Calculated properties

cubic CrAg$_3$S$_4$ (space group P$\bar{4}$3m), on the lattice of CrAg3Se4 by r²SCAN => density of states within about 0.2 eV of the Fermi energy 0.619 states/eV per atom, spin polarization near E$_F$ 47.37 %, maximum spin magnetic moment on a single atom 1.785 Bohr magnetons